Calculated properties

DFT-r2SCAN gives Be on Ga's site next to a vacancy of N in wurtzite GaN (P63mc) (charge +2) an average Bader charge of 3 N atoms 2.2 Å from the defect center of -1.79 e, a 3-atom average QTAIM charge for the lower-valued of 2 kinds of Ga site 3.0 Å from the defect centre of 1.50 e, a partial charge q from Bader analysis of one Ga atom 3.0 Å away from the defect center, the higher in signed value of 2 types there of 1.63 e, an average Bader charge of 4 Ga atoms 3.2 Å from the defect center of 1.62 e, an average Bader charge of 3 N atoms 3.4 Å from the defect center of -1.59 e and an average Bader charge of 2 Ga atoms 3.6 Å from the defect center of 1.61 e.